DFT-r2SCAN run on Sc3HfCo4 [Pmmm] (remark: doubtful: it includes the strain energy of another functional's geometry) finished: ΔH_f = -0.37 eV atom⁻¹
PET-OMat-S (machine-learned potential) run on Fe3B [I-42m] finished: ΔH_f = -0.20 eV atom⁻¹
DFT (LDA) run on MoSn2SSe5 [P3m1] finished: electronic density of states near the Fermi level (within about 0.2 eV) = 0.298 states/eV per atom
rev-vdW-DF2 run on ZrSe3 [Cmcm], under biaxial strain of -1% in the (010) plane finished: electronic density of states near the Fermi level (within about 0.2 eV) = 0.161 states/eV per atom, strain-induced change in total energy = 1.485 meV/atom, mean in-plane stress (negative in compression) = -0.836 GPa
DFT-PBEsol run on BaAg2Ga3 [P6/mmm] finished: atomic volume = 20.8 Å³/atom
DFT-HSE06 run on IrAuS4 [P2/m] finished: calculated direct band gap = 1.594 eV, hole eff. mass (directional harmonic avg.) = 0.590 m0
DFT-r2SCAN run on PdCu4 [P42/m], under biaxial strain of -1.2% in the (001) plane finished: electronic density of states near the Fermi level (within about 0.4 eV) = 0.309 states/eV per atom, strain-induced change in total energy = 1.681 meV/atom, mean in-plane stress (negative in compression) = -1.760 GPa
rev-vdW-DF2 run on SnHfBr6 [C2/m] (remark: without LO-TO splitting) finished: highest-frequency Γ mode without LO–TO splitting = 199 cm^-1
DFT-HSE06 run on Nb4Mo [R-3m] finished: minimum optical phonon frequency ω_min at the Γ point (imaginary modes negative) = 166.6 cm^-1
v2-sregTM run on LaFeNb2O7Br [P4/mmm] finished: electronic density of states near the Fermi level (within about 0.4 eV) = 0.136 states/eV per atom, spin polarization around the Fermi energy = -55.61 %, highest spin magnetic moment among all atomic sites = 3.566 μ_B
TASK run on SiAsS3 [C2/m] finished: hole eff. mass (directional harmonic avg.) = 1.271 m0, median ħω of optical transitions = 4.995 eV
MACE-MPA-0 (machine-learned potential) run on SrTiNiAs2 [I-4m2] finished: elastic modulus C44 = 20.46 GPa, Hill-averaged Poisson ratio = 0.315, speed of sound (longitudinal, polycrystalline) = 4.372 km/s, transverse acoustic velocity v_T in polycrystalline form = 2.275 km/s, θ_D^el = 276.6 K
DFT-HSE06 run on ordered Sn0.25Ge0.75O [R-3m] finished: calculated bandgap energy = 0.00 eV
rVV10 run on C6H6BrN [P21/m], 1.5 GPa finished: minimum optical phonon frequency ω_min at the Γ point (imaginary modes negative) = 29.24 cm^-1
DFT-r2SCAN run on TaCo [Immm] finished: ΔH_f = -0.09 eV atom⁻¹
DFT-r2SCAN run on CsBe2I5 [C2] finished: ΔH_f = -1.12 eV atom⁻¹